DFT results

Formula; Space group; System; Functional; Remark; Theoretical band gap Eg [eV]
orthorhombic Ge1 Ni3 Pd2 Si3(010) surface; Amm2, #38; 16.1 Å thick film; HSE; -; 0.00
hexagonal Ir1 Ru3(10-10) surface; P6_3/mmc, #194; 9.3 Å thick film; DFT-LDA; -; 0.00
KRbSn2S3; R-3m; -; r²SCAN; -; 0.91
orthorhombic Cd1 Cu2 S2 Si1 Te2; Fmm2, #42; -; HSE; -; 1.22
triclinic C4 Ta2 W1 Zr1; P-1, #2; -; GGA-PBEsol; doubtful: it relaxed to a cell whose proportions differ from the given one's by over 8%; 0.00
TiAgIn; -; (11-20) film, about 9 Å thick, with Au for the outermost Ag; HSE; -; 0.00
cubic K1 Na2 P1(110) surface; Fm-3m, #225; 10.1 Å thick film; GGA-PBEsol; -; 0.20
Sc3S2; R-3c; (0001) surface, 11.7 Å film; GGA-PBEsol; -; 0.00
MgZnS2; Pmc21; (010) surface, 20.3 Å film; HSE; -; 3.79
triclinic Co1 Fe5; P-1, #2; -; GGA-PBEsol; doubtful: it relaxed to a cell whose proportions differ from the given one's by over 8%; 0.00
monoclinic S1 Sb4 Se1 Te4; Cm, #8; -; LAK; -; 0.49
monoclinic Mo8 Ti1(100) surface; C2/m, #12; 18.0 Å thick film; HSE; -; 0.00
trigonal Cu1 Pd1 Sn2(11-20) surface; P-3m1, #164; 6.1 Å thick film; HSE; -; 0.00
rhombohedral Co1 Ga4 Ru2 Sc1(11-20) surface; R-3m, #166; 10.6 Å thick film; r2SCAN+rVV10; -; 0.00
Ta2AuAl; I4/mmm; -; r²SCAN; -; 0.00
tetragonal Cr1 Ge3 Ti4; I4/mcm, #140; -; HSE; -; 0.00
hexagonal C2 Ga1 Ge1 Sc4(11-20) surface; P-6m2, #187; 6.5 Å thick film; r2SCAN+SOC; -; 0.00
hexagonal Ba1 Ge1 Pd2; P6_3/mmc, #194; -; HSE; -; 0.00
GaAl2B2As5; R3m; (11-20) surface, 3.8 Å film; HSE; -; 1.77
tetragonal Co2 Cu2 Ni3(100) surface; I4mm, #107; 3.7 Å thick film; r²SCAN; -; 0.00
Mg2CdHgTe2Se2; P1; -; HLE17; -; 1.71
tetragonal Ca1 Pt3 Sc2(110) surface; P4/mmm, #123; 9.2 Å thick film; HSE; -; 0.00
β-sodium tetrahydridoborate(001) surface; P4_2/nmc, #137; 11.6 Å thick film; sX-LDA; -; 6.60
KBH4; P42/nmc; (001) surface, 16.3 Å film; GGA-PBEsol; -; 5.69